Within r²SCAN, YIrAs in I41md is found to have an EFG tensor eigenvalue Vzz for Ir of 30.1 ×10²¹ V/m², an asymmetry parameter η of the Ir EFG tensor of 0.60, a magnitude of the Ir quadrupole coupling constant of 595 MHz and a position of the highest-frequency peak in the iridium NQR spectrum of 315 MHz.
Cr1 Ga1 Mo2 in #40 was studied in r²SCAN + spin-orbit coupling, where its magnetocrystalline anisotropy constant equals 0.37 MJ/m³ and its magnetic anisotropy energy (MAE) equals 0.13 meV per magnetic atom.